r²SCAN+rVV10//rev-vdW-DF2 gives the reaction Cu(hfac)2* → Cu(CF3C(O)CC(CF3)O)(hfac)* + H* on Cu(111) (hfac: hexafluoroacetylacetonate) (remark: the same calculation in rev-vdW-DF2 missed its lab check; the barrier may be too low, as DFT didn't follow the whole path) a transition-state energy relative to the adsorbed reactant of 1.09 eV and an E_a,app (from the gas-phase reactant) of -0.99 eV.

RPBE//rev-vdW-DF2 gives the reaction CO2* → CO* + O* on Co/Si-terminated CoSi2(110) (remark: the reactant is unbound in this method, so this means little) a transition-state energy relative to the adsorbed reactant of 0.19 eV.